Calculated properties

1. iron selenide, free-standing 2D crystal: PBEsol+SOC (remark: doubtful) computed energy gap 0.00 eV
2. ordered W₀.₅Mo₀.₅Se₂, free-standing 2D crystal, +1% in-plane biaxial strain: PBE+SOC computed energy gap 1.17 eV
3. CdBe3Te4 [P-43m]: HSE06@PBE computed energy gap 2.52 eV
4. ordered WSe₀.₂₅S₁.₇₅ [Cm, no. 8], (100) biaxial strain, ε = -3%: PBE computed energy gap 1.09 eV
5. Mg2CdGe3O6 [Cm]: PBEsol computed energy gap 1.32 eV
6. SnSe2 [P42/mnm]: SCAN computed energy gap 0.00 eV [lab value: SnSe2 (P-3m1): band gap = 1.02 eV]
7. 2H-silicon carbide [P6₃mc, no. 186]: GW (G0W0@PBEsol) computed energy gap 3.17 eV [lab value: band gap = 3.2 eV (2H)]
8. HfNiGeSi [Pmn2₁, no. 31], (010) biaxial strain, ε = +2.4%: PBEsol computed energy gap 0.00 eV